Calculated properties

Compound & Symmetry & System & Method & True stress at 1% elongation [GPa] & True stress at 2.5% elongation [GPa] & True stress at 5% elongation [GPa] & True stress at 7.5% elongation [GPa] & True stress at 10% elongation [GPa] & True stress at 12.5% elongation [GPa] \\
\hline
cadmium(II) telluride (CdTe) & F-43m, #216 & in tension along [210], other stresses relaxed & RPBE & 0.29 & 0.73 & 1.47 & 2.18 & 2.84 & 3.43 \\